La5P4Sb (space group #12) / r2SCAN meta-GGA / computed electronic band gap 0.00 eV
HoAu2Si2(100) slab (space group #139), 4.2 Å thick layer / DFT (PBEsol) / net magnetic moment μ 0.72 Bohr magnetons per atom